First-principles data

Crystal; Case; Theory; Remark; Result
the gas-phase reaction TaF4(OEt) → TaF4 + OEt; -; ωB97M-V//PBE0-D3(BJ); not checked against measurements; "BDE_298 435.4 kJ mol⁻¹; Gibbs free energy change of the reaction at 298 K and 1 bar 382 kJ mol⁻¹; Gibbs free energy change of the reaction at 500 K and 1 bar 344 kJ mol⁻¹; Gibbs free energy change of the reaction at 700 K and 1 bar 305 kJ mol⁻¹"
amorphous Ta2O5 with 4.7 OH/nm²; "reaction [C4H9O3P]H* + MoCl5 → [C4H9O3P]MoCl4* + HCl at a full inhibitor layer of butylphosphonic acid (bound by BuPO3H2 + OH* → PC4H10O3* + H2O; 4.7 per nm²), A = 1.27 nm² per cell"; rev-vdW-DF2//r2SCAN+rVV10; "not checked against measurements; one patch of a glass that a learned potential made; the slab has a lower form"; ΔE, separated reactants → separated products 1.44 eV